Formula; Case; Theory; Result
gas-phase adduct of RhCl2F with HF preceding protonolysis to RhClF2 and HCl; triplet electronic state; ωB97X-D3(BJ); "separation of the hydrogen and chlorine atoms between which the reaction forms a bond 2.38 Å; hydrogen-chlorine bond order from Mayer analysis for the bond that the reaction forms 0.07"
saddle point for the gas-phase SiCl4 + PH3 → PH2SiCl3 + HCl protonolysis reaction; along the singlet reaction coordinate; ωB97X-D3(BJ); "H-Cl distance (forming bond) 1.83 Å; Mayer bond order of the incipient H···Cl bond 0.25"